a-Al0.5Mg0.5O0.76N0.33 on top of GaN by DFT (r2SCAN) (remark: a learned potential made the glass) → insulator mass density ρ 2.89 g/cc, high-frequency dielectric constant of the insulator 3.24
SnSe2/SnS2 heterobilayer by r2SCAN+rVV10 with HSE06 band edges (remark: this method failed a lab check: barrier for holes) → VBO (bottom layer relative to the top layer) -0.870 eV
W2C(111)–W(110) interface by r2SCAN+rVV10 → work of interfacial separation per unit area 4.76 J/m^2, adhesion work (no more than twice the surface energy of the metal) 4.76 J/m^2, contact angle 77.5 deg, film–substrate separation 1.63 Å
β-Ga1.5Al0.5O3/β-Al1.5In0.25Ga0.25O3 heterojunction (substrate: β-Ga1.5Al0.5O3(−201)) by a dielectric-dependent hybrid with spin–orbit coupling (remark: this method failed a lab check: barrier for holes) → VBO (first layer relative to the second layer) 0.112 eV
GaSb0.4375As0.5625/In0.5625Al0.3125Ga0.125As heterojunction (substrate: InP(001)) by HSE06 with spin–orbit coupling → CBO (second layer relative to the first layer) -0.134 eV, VBO (first layer relative to the second layer) 0.512 eV, theoretical bandgap of the first layer 0.690 eV, theoretical bandgap of the second layer 1.07 eV
CaF2(110)/Si(110) interface, lattice match 2 by r2SCAN+rVV10 with HSE06 band edges → VBO (film relative to the substrate) -6.68 eV, CBO (film relative to the substrate) 1.70 eV [measured: the interface of Si with CaF2: conduction band offset 2.3 eV (CaF2's edge is the higher, film, (111) face, XPS)]
NaCl(100)/cubic GeTe(100) interface by r2SCAN+rVV10 with HSE06 band edges → VBO (film relative to the substrate) -3.52 eV, CBO (film relative to the substrate) 2.89 eV
Ga0.625In0.375As/In0.5Al0.5As0.5P0.5 heterojunction (substrate: Ga0.625In0.375As(001)) by HSE06 with spin–orbit coupling → CBO (second layer relative to the first layer) 0.705 eV, VBO (first layer relative to the second layer) 0.466 eV, theoretical bandgap of the first layer 0.743 eV, theoretical bandgap of the second layer 1.91 eV